Simulation summary

| Crystal | Symmetry | Theory | Enthalpy of mixing ΔH_mix from the I-4 end members Cu2TlAlSe4 and Cu2TlAlS4 [meV/atom] |
|---|---|---|---|
| Cu2TlAlSeS3 | P1, No. 1 | r2SCAN+SOC | 2.767 |